Simulation summary

crystal & symmetry & case & theory & density of states within about 0.4 eV of the Fermi level [states/eV per atom] \\
\hline
TiAs & Cmcm & - & BEEF-vdW & 0.564 \\
CSi7 & P-4m2 & neutral point defect V_C, 32 atoms/cell & SCAN & 0.074 \\